Crystal & System & Functional & Remark & Result \\
\hline
Mo((CH3)3CN)2 adsorbed on Mo(110) & - & optB88-vdW//rev-vdW-DF2 & the same calculation in rev-vdW-DF2 missed its lab check; a ligand is bound by another atom than usual & E_f (vs. Mo(s), CH4(g), NH3(g), H2(g)) 2.72 eV \\
SiCl on Rh(211) & - & rev-vdW-DF2 & this method missed its lab check & ΔEf (vs. SiH4(g), HCl(g), H2(g)) -3.66 eV \\
RuH(PF3)3 adsorbed on Ru/Si-terminated CsCl-type RuSi(110) & - & r2SCAN+rVV10//rev-vdW-DF2 & the same calculation in rev-vdW-DF2 missed its lab check & E_f (vs. Ru(s), HF(g), PH3(g), H2(g)) -8.99 eV \\
oxygen interstitial (O_i) in amorphous Ga-Zn oxide with Ga:Zn = 1:2 & site giving a peroxo group in the 0 state, bound through one O to two Zn at 1.92 and 2.08 Å and through the other to Ga at 1.88 Å and Zn at 2.03 Å, EF at the CB edge, μ_O taken from ½O2 & HSE06 (relaxed in HSE06) & a learned potential made the glass; not checked against measurements, and a related check on crystals missed; one site in one model; includes a lasting rearrangement of the glass & defect formation energy, q = -2 -1.80 eV \\